First-principles data

r2SCAN on r2SCAN+rVV10 geometries run on clean (0001) surface of ruthenium, surface Ru atom (bonded to H and 9 Ru; level with the adsorbate-free surface's top heavy atom; one of 3 alike) beside reacted HBr (split into Br (on Ru) and H (on Ru)), 0.99 nm⁻² coverage (remark: other products may be lower) finished: Bader charge on Ru in the ground state = 0.03 e, net Bader charge of the core-ionized ruthenium atom, core-hole charge included = -0.26 e